HSE predicts that a (110) slab of Pd8Cu (I4/mmm, #139) (17.3 Å film) has a calculated band-gap energy of 0.00 eV.